- extra O atom at an interstitial site near the amorphous Al2O3/amorphous In3GaZn2O8 interface, 1.4 Å from interface 2 inside amorphous Al2O3, coordinated by 1 Al + 2 O in the +2 charge state and by 3 Al + 1 In in the -2 state: hybrid DFT (HSE06) (remark: one site in one model; the glass itself may hold the carrier; this method missed its lab check; includes rebonding) vertical level above valence band of amorphous In3GaZn2O8 (charge +1 to 0) 2.65 eV, relaxation energy after the vertical transition (charge +1 to 0) 2.48 eV, mass-weighted displacement ΔQ between the charge states (+1/0) 9.9 amu^½ Å
- extra Ga atom at an interstitial site near the amorphous HfO2/amorphous In3GaZn2O8 interface, 3.5 Å into the amorphous HfO2 from interface 1, bonded to 5 O at charge +3, bonded to 1 Hf + 3 O at charge +1: hybrid DFT (HSE06) (remark: one site in one model; one charge is only metastable; not converged with the cell's size; this method missed its lab check; includes rebonding) vertical level above valence band of amorphous In3GaZn2O8 (charge +2 to +3) 1.11 eV, relaxation energy after the vertical transition (charge +2 to +3) 2.29 eV, mass-weighted displacement ΔQ between the charge states (+3/+2) 8.6 amu^½ Å